Computed values

Calculations on Ir₂PdPtFe₆ in P4mm, no. 99 with PBEsol (remark: not the ground state) yield a volume of 13 Å³ per atom.